Calculated properties

Q: What does r²SCAN+rVV10 give for the etch step (*Ge)2(*GeI)GeI + HF(g) → (*Ge)2GeIF + *GeHI (HF breaking the Ge-Ge dimer bond) on (2×1)-reconstructed Ge(100) carrying one I on every dimer atom (1.28 nm² cell)?
A: The ZPE correction to the activation energy from the adsorbed state is -0.11 eV, the ZPE correction to the transition-state energy (vs. separated reactants) is -0.08 eV, the zero-point energy contribution to the adsorption energy prior to reaction is 0.03 eV and the ZPE(product) − ZPE(separated reactants) is 0.00 eV.

Task: estimate the TASK result for a Si vacancy near the SiO2 interface on both polar faces of 4H-SiC (model 4) (1.3 Å into the 4H-SiC from interface 2, the C face, (000-1), of 4H-SiC against SiO2, at a site bonded to 4 C) (remark: one site in one model; one charge is only metastable; the defect moves or rebonds away from this site; the same calculation in HSE06 missed its lab check).
Answer: (-1/-2) charge transition level above the VBM of 4H-SiC 3.27 eV and (-2/-3) charge transition level above the VBM of 4H-SiC 3.52 eV

Task: estimate the rev-vdW-DF2 result for loss of one O atom from adsorbed CH3O to the surface, forming CH3* and O*, on Al-terminated Ni2Al3(10-11) (remark: this method missed its lab check).
Answer: activation energy from the adsorbed reactant 1.60 eV

Task: estimate the r2SCAN result for an In atom (bonded to 5 O at 2.07 to 2.25 Å) in amorphous indium gallium zinc oxide with an atomic ratio of In:Ga:Zn = 5:1:3 (defect-free, quenched sample 6) (remark: such values missed their lab check, which had only other elements; a learned potential made the glass).
Answer: C_Q(¹¹⁵In) -121 MHz and η (EFG) 0.55

Q: What does r2SCAN give for an additional Cl atom in a-TiN (in one cell, at the highest saddle of the easiest endless path, with nearby atoms Ti 2.34, Ti 2.39, Ti 2.44, N 2.55, N 2.60, Ti 2.62, N 2.68, Ti 2.97 Å away) (remark: a learned potential made the glass)?
A: The Bader charge Q_B of chlorine is -0.74 e, the approximate partial volume of Cl is 13.4 Å^3 and the largest shift in a host atom's position (one nitrogen atom) is 1.46 Å.

Task: estimate the ωB97M-V/SMD//B3LYP-D4 result for the second intermediate of Hf–O bond scission in Hf(OH)3–OHf(OH)3 (HfO2 cluster model) by aqueous F⁻ (2 further explicit waters, etchant at 1 mol/L, a path on which the metal first binds the new group; at this point: with the bond whole and a new group other than water on the metal).
Answer: WBI of the Hf–O bond to the leaving group 0.46, central Hf atomic charge (IAO) 1.73 e, partial charge on the leaving oxygen from intrinsic atomic orbital analysis -0.82 e and Wiberg bond index (WBI) for the new Hf-F bond 0.59

Task: estimate the BEEF-vdW on rev-vdW-DF2 geometries result for an ordered monolayer of the phosphonic acid C11H23O3P (R-PO(OH)2 → RPO3H* + ½ H2, R = undec-10-enyl) on bare Au(111) (3.43 molecules per nm², 1 per cell) (remark: not checked against measurements; without the herringbone reconstruction).
Answer: reaction energy per molecule relative to the uncoated surface and gas-phase molecules (negative = favorable) -0.70 eV and substrate workfunction (WF) before SAM deposition 5.35 eV

Task: estimate the r²SCAN molecular dynamics result for one impact of a neutral 25 eV Ne atom on structurally rearranged model of a-Si3N4 with F and NH species (incident along the normal, aimed at a point 0.1 Å from the highest Si atom, on a line that passes 0.69 Å from F 0.6 Å above the top and 0.10 Å from Si 0.8 Å below the top, slab at 0 K) (remark: one trajectory, not a mean; a learned potential made the glass).
Answer: E_kin of the remaining atoms at the final time step (251 fs) 7.03 eV, increase in potential energy at the end of the 251 fs run 11.47 eV and dissipated energy E_diss from damping that mimics the surrounding solid (end of run, 251 fs) 5.92 eV

Task: estimate the HSE06 on r²SCAN geometries result for a Ga atom (bonded to 5 O at 1.84 to 2.05 Å) in a-Ga-Zn-O (cation ratio Ga:Zn = 2:1) (defect-free, quenched sample 5) (remark: such values missed their lab check; a learned potential made the glass).
Answer: ⁷¹Ga C_Q -21.7 MHz

Task: estimate the HSE06 result for a •N≡Ga3 dangling bond with an added F, near the interface of SiO2 on polar-face Al0.25Ga0.75N (1.1 Å into the Al0.25Ga0.75N from interface 2, the N face, (000-1), of Al0.25Ga0.75N against SiO2) (remark: one site in one model).
Answer: integrated spin density in charge state +1 1 Bohr magnetons, shortest bond length of the F atom, to N, charge state +1 1.434 Å, q_IAO(F), charge state +1 -0.18 e and max. Hirshfeld spin per atom (O, q = +1) 0.77 Bohr magnetons

Q: What does RPBE give for O hopping along the Ir/TiN coincidence interface (Ir(111) ∥ TiN(111), N-terminated) (matched at 16:13 surface cells, rotated by 13.9°, TiN strained by 0.8% and 0.8%) (remark: the same calculation in r2SCAN missed its lab check; an idealized interface; metastable, as the host can rebuild around the defect; some host atoms leave their sites in the lowest form)?
A: The segregation energy from the energetically most favorable site in bulk iridium (negative if exothermic) is -2.36 eV.

Task: estimate the LAK on r²SCAN geometries result for a Ga atom (bonded to 4 O; to 5 O without the defect; 2.44 Å from the defect) at interstitial H (charge -1; as H on metal; nearest metals In at 1.7 Å, Ga at 2.4 Å, Ga at 2.9 Å, In at 2.9 Å and In at 3.2 Å) in amorphous indium gallium zinc oxide with an atomic ratio of In:Ga:Zn = 3:1:1 (remark: such values missed their lab check; a learned potential made the glass; usually not the lowest form at this charge).
Answer: ⁷¹Ga C_Q 29.2 MHz

Task: estimate the PBEsol on r²SCAN geometries result for interstitial H (1.8 Å into the amorphous HfO2 from the electrode's outer plane; nearest its centre are H at 0.0 Å, Ta at 1.8 Å and Hf at 2.0 Å) in a stack of amorphous HfO2 between TaN(001) electrodes with 4.8 more O per nm² (remark: atoms' shifts narrowly missed their lab check; one small model of the interface; the stack has a lower, rebuilt form).
Answer: defect-induced O 1s BE shift in the initial-state approximation (one atom, 2.4 Å from the defect center) -0.13 eV, defect-induced O 1s BE shift in the initial-state approximation (one atom, 2.6 Å from the defect center) 0.00 eV, defect-induced Ta 4f BE shift in the initial-state approximation (one atom, 2.8 Å from the defect center) 0.06 eV, defect-induced N 1s BE shift in the initial-state approximation (one atom, 2.8 Å from the defect center) -0.05 eV, defect-induced Hf 4f BE shift in the initial-state approximation (one atom, 3.0 Å from the defect center) -0.11 eV and defect-induced Ta 4f BE shift in the initial-state approximation (one atom, 3.4 Å from the defect center) -0.04 eV

Q: What does LAK ΔSCF on r²SCAN geometries give for an Al atom (bonded to 1 Cl at 2.24 Å and 8 Ti at 2.66 to 3.20 Å; bonded to the added Cl; 0.3 Å into the electrode from the electrode's outer plane) at Cl on O's site (1.9 Å into the amorphous HfO2 from the electrode's outer plane) in a stack of Ti3AlC(001)/a-HfO2/Ti3AlC(001) MIM structure (remark: atoms' shifts narrowly missed their lab check; one small model of the interface; the stack's own moments are left out; the frozen core made Al's shifts 12% off in test molecules)?
A: The Al 2p core-level shift relative to the mean binding energy inside the defect-free electrode is 0.41 eV.

Task: estimate the rev-vdW-DF2 result for the band of the antisymmetric Si-C stretch of CH3 bonded to Si (mixed with the rock of CH3 bonded to Si; the lower in wavenumber of 2 such; one mode per cell) at the reacting site after the step SiMe2(NMe2)2 → SiMe2(NMe2)* + NMe2* on bare (0001) surface of α-Al2O3 (1.4 nm² cell) (remark: not checked against measurements; other bonds also changed, which the equation doesn't show; the product may have lower forms).
Answer: out-of-plane IR intensity per cell 5.9 km/mol

Task: estimate the r2SCAN result for a substitutional P impurity at the Ge site (P(Ge)) in hexagonal germania (charge +1, C2 symmetry, local vibrational mode: the 9th highest of 9, in a phonon gap) (remark: its lab check passed, but had no case like this).
Answer: harmonic wavenumber 370 cm^-1

Q: What does PBEsol give for the band of the umbrella of CH3 bonded to C (one mode per cell) at the reacting site after the step O-H* + ZnEt2 → O-ZnEt* + C2H6 on amorphous InGaZnO4 with 6.9 OH/nm² (1.2 nm² cell) (remark: not checked against measurements; one small patch, and a learned potential made the glass; the product may have lower forms; rough, from few k-points)?
A: The absolute IR intensity A per cell (E ∥ surface, both directions summed) is 0.4 km/mol.

Task: estimate the LAK on r²SCAN geometries result for a Zn atom (bonded to 4 O; 2.63 Å from the defect) at interstitial H (charge -1; as H on metal; nearest metals Zn at 1.7 Å, Zn at 1.7 Å, Zn at 2.6 Å, Zn at 2.7 Å and Zn at 2.9 Å) in a-In-Zn-O (cation ratio In:Zn = 1:2) (remark: such values missed their lab check; a learned potential made the glass; usually not the lowest form at this charge; includes a lasting rearrangement of the glass).
Answer: ⁶⁷Zn quadrupolar coupling constant C_Q 22.0 MHz

Task: estimate the r²SCAN on r²SCAN+rVV10 geometries result for a C atom (in C8H13Pt; bonded to 3 H and C) of the adsorbed product of the step Pt(MeCp)Me3 → Pt(MeCp)Me2* + Me* on clean Al(111) surface (coverage 0.91 per nm²) (remark: the product may have lower forms).
Answer: net Bader charge of the carbon atom in the ground state 0.03 e

Q: What does r²SCAN+rVV10 on rescaled r²SCAN geometries give for B interstitial migration in Ta2AlC in P63/mmc (at rest B takes a site of C and pushes that atom out) (remark: not checked against measurements; the lowest interstitial has a host atom off its site, which may take a high barrier to reach; in the undisturbed crystal it would dissolve less, bind to vacancies more strongly and perhaps move faster; reaching this path from the most stable site may cost more)?
A: The E_m in the (001) plane (w/o ZPE) is 1.34 eV and the energy barrier to diffusion parallel to the (001) plane with zero-point vibrational energy from r2SCAN is 1.29 eV.

Task: estimate the r²SCAN+rVV10 result for the etch step SF6(g) → F (on 1 W) + SF5 (on 1 O) (SF6 breaking its S-F bond) on bare m-WO3(001) surface (1.08 nm² cell).
Answer: F-S separation at the saddle point (bond broken in the reaction) 2.87 Å and lower limit of the imaginary vibrational frequency at the transition state 94 cm^-1

Task: estimate the PBEsol result for a single Sn atom adsorbed on Pd(100) (remark: the same calculation in r2SCAN+rVV10 missed its lab check on barriers).
Answer: E_a for hopping along the fast-diffusion direction 0.916 eV and activation barrier for atomic exchange between the adatom and the surface layer 0.899 eV

Task: estimate the RPBE//rev-vdW-DF2 result for HF adsorption on the Ru/Si-terminated CsCl-type RuSi(110) surface bearing 10.3 F per nm² (0.97 nm² cell) (remark: the same calculation in rev-vdW-DF2 missed its lab check on clean surfaces; the surface itself rearranges; the layer rearranges into a lower form than its reference; the layer has a lower arrangement that the search missed; the search may have missed a lower arrangement of the layer; may include a further rebuilding of the surface; the layer is metastable).
Answer: E_ad (negative = bound) -0.14 eV

Task: estimate the r2SCAN result for a free-standing wire, 1.32 nm across and running along [100], of ScAl in Pm-3m (24 atoms per repeat, as Al12Sc12, 300 K, current along the wire, by projection on atomic spheres) (remark: magnetic here, unlike the bulk, perhaps spuriously).
Answer: relative contribution of under-coordinated atoms to the ballistic conductance 73.0 %